diarsenic triselenide (P2$_1$/c), two-dimensional structure, 2 layers
functional: PBE+D3(BJ)
cleaving energy: 0.47 J/m^2

SnPtS$_4$ (P2/m), two-dimensional structure, 1 layer
functional: LDA
cleaving energy: 0.32 J/m^2